wurtzite gallium mononitride, interstitial F paired with Mg at the Ga position, charge -1, spin 1/2, about Cs symmetry, nucleus: F with 1 Mg at 1.85 Å, part of the defect, 2.18 Å from the atom with the most spin / hybrid DFT (HSE06) (remark: in a test radical the isotropic part was over 25% off the all-electron value) / ¹⁹F isotropic hfc constant: 279 MHz / axial component b of the fluorine-19 hyperfine interaction (A∥ = a_iso + 2b): 152 MHz